First-principles data

At the hybrid DFT (HSE06) level, ZrTeO$_4$ in P2/c, monoclinic shows a calculated band-gap energy of 3.7 eV.
At the r²SCAN+U level, FeThI$_5$Br in P-1, triclinic shows a calculated band-gap energy of 2.1 eV.